First-principles data

[GGA-PBEsol] L12 FeNi3 (Pm-3m), (311)-oriented surface, film thickness 6.3 Å: average nearest-neighbour interatomic distance = 2.375 Å, film thickness measured between the outermost atomic centers = 5.003 Å, minimum nearest-neighbour distance = 2.362 Å
[r2SCAN meta-GGA] In3Se (R-3m), (10-10)-oriented surface, film thickness 6.8 Å: average nearest-neighbour interatomic distance = 2.908 Å, film thickness measured between the outermost atomic centers = 6.740 Å, minimum nearest-neighbour distance = 2.788 Å
[r2SCAN meta-GGA] Mg3HfPd4 (P4/mmm), (110) surface, 6.9 Å film: average nearest-neighbour interatomic distance = 2.692 Å, film thickness measured between the outermost atomic centers = 4.696 Å, minimum nearest-neighbour distance = 2.607 Å
[r2SCAN meta-GGA] Pb5S4Se2Sn (P-3m1), (10-10)-oriented surface, film thickness 3.6 Å: average nearest-neighbour interatomic distance = 2.684 Å, film thickness measured between the outermost atomic centers = 4.917 Å, minimum nearest-neighbour distance = 2.551 Å
[r2SCAN meta-GGA] Pt3Au2Cu4 (C2/m), (100) surface, 16.0 Å film: average nearest-neighbour interatomic distance = 2.616 Å, film thickness measured between the outermost atomic centers = 14.65 Å, minimum nearest-neighbour distance = 2.576 Å
[HSE06+D3] Se10Sn2TiZr2 (C2/m), freestanding sheet, 1 ML: average nearest-neighbour interatomic distance = 2.627 Å, out-of-plane distance between the outermost atoms = 3.602 Å, unit cell dimension a = 3.747 Å, unit cell dimension b = 32.54 Å
[r2SCAN meta-GGA] Y3Ni2Zn (P4/mmm), (101) surface, 12.9 Å film: average nearest-neighbour interatomic distance = 2.812 Å, film thickness measured between the outermost atomic centers = 11.65 Å, minimum nearest-neighbour distance = 2.605 Å
[r2SCAN meta-GGA] GeS3Sc6Se2 (C2/m), (010)-oriented surface, film thickness 11.2 Å: average nearest-neighbour interatomic distance = 2.582 Å, film thickness measured between the outermost atomic centers = 9.771 Å, minimum nearest-neighbour distance = 2.483 Å
[HSE06+D3] ReSeTe (P-1), freestanding sheet, 2-layer-thick film: average nearest-neighbour interatomic distance = 2.514 Å, out-of-plane distance between the outermost atoms = 10.51 Å, avg. interlayer spacing = 6.773 Å
[r2SCAN meta-GGA] Al2CuPd6 (Fmmm), (001)-oriented surface, film thickness 6.1 Å: average nearest-neighbour interatomic distance = 2.530 Å, film thickness measured between the outermost atomic centers = 4.051 Å, minimum nearest-neighbour distance = 2.528 Å
[r2SCAN meta-GGA] Nb2BAs (P63/mmc), (11-20) surface, 8.4 Å film: average nearest-neighbour interatomic distance = 2.310 Å, film thickness measured between the outermost atomic centers = 7.274 Å, minimum nearest-neighbour distance = 2.180 Å
[HSE06 hybrid DFT] BiCl6CoRb (P312), (11-20)-oriented surface, film thickness 10.0 Å: average nearest-neighbour interatomic distance = 2.511 Å, film thickness measured between the outermost atomic centers = 9.948 Å, minimum nearest-neighbour distance = 2.209 Å
[GGA-PBEsol] Ni5RhTi6 (C2/m), (100)-oriented surface, film thickness 12.7 Å: average nearest-neighbour interatomic distance = 2.476 Å, film thickness measured between the outermost atomic centers = 10.78 Å, minimum nearest-neighbour distance = 2.413 Å
[r2SCAN meta-GGA] N6TaTi5 (C2/m), (010)-oriented surface, film thickness 9.0 Å: average nearest-neighbour interatomic distance = 2.047 Å, film thickness measured between the outermost atomic centers = 7.467 Å, minimum nearest-neighbour distance = 1.988 Å
[HSE06 hybrid DFT] Na2CrO4 (I-42m), (100) surface, 13.8 Å film: average nearest-neighbour interatomic distance = 1.806 Å, film thickness measured between the outermost atomic centers = 12.71 Å, minimum nearest-neighbour distance = 1.616 Å
[r²SCAN+D3(BJ)] MoSe4V (Pm), freestanding sheet, 2-layer-thick film: average nearest-neighbour interatomic distance = 2.486 Å, out-of-plane distance between the outermost atoms = 9.581 Å, avg. interlayer spacing = 6.317 Å